Simulation summary

With PBEsol, we obtain for YGaN₂ (No. 166) an E_form of -0.94 eV/atom.

Calculations on ordered BiTe₀.₅Se₀.₅ (No. 166) with optB88-vdW yield an E_form of -0.11 eV/atom.

Calculations on ordered In₀.₅Ga₀.₅P (No. 115) with WC (remark: doubtful: it includes the strain energy of another functional's geometry) yield an E_form of -0.28 eV/atom.

Calculations on NbMoSe₂Te₂ (No. 156) with PBE+D3(BJ) yield an E_form of -0.54 eV/atom.